With r2SCAN+rVV10//rev-vdW-DF2, we obtain for the reaction Ru(CH2CHCHCH2)(PhEt)* → Ru(CH2CHCHCH)(PhEt)* + H* on Ru(0001) precovered with 7.5 CO per nm² (1.59 nm² cell, PhEt: ethylbenzene) (remark: the same calculation in rev-vdW-DF2 missed its lab check on clean surfaces' barriers; the clean surface was searched harder than the layer) a change in transition-state energy from the clean surface, with both energies relative to the gas of 1.43 eV. Calculations on the reaction CO2* → CO* + O* on Mo(321) precovered with 9.0 CO per nm² (1.11 nm² cell) with RPBE//rev-vdW-DF2 (remark: the layer has a lower arrangement that the search missed; the barrier may be far too high, as the path may not begin at the reactant's lowest pose; the layer rearranges into a higher form than its reference, and a lower one may exist; the search may have missed a lower arrangement of the layer) yield a change in transition-state energy from the clean surface, with both energies relative to the gas of 1.07 eV.